When K2Th(BO3)2 (R-3m) is calculated with DFT-r2SCAN, the conduction-band effective mass is 0.55 m_e.

We ran DFT-r2SCAN on CeHgF6 (Fm-3m) and found that its average QTAIM charge of Ce is 2.66 e, its average QTAIM charge of Hg is 1.45 e and its average QTAIM charge of F is -0.68 e.